Calculated properties

TaMo3Ru4Au4 in #44 was studied in MACE-MPA-0 (machine-learned potential) (remark: doubtful: the cell and its end members may not have kept one structure), where its energy of mixing ΔE_mix (reference states: TaRuAu and MoRuAu, both in space group I4mm) equals 8.397 meV per atom.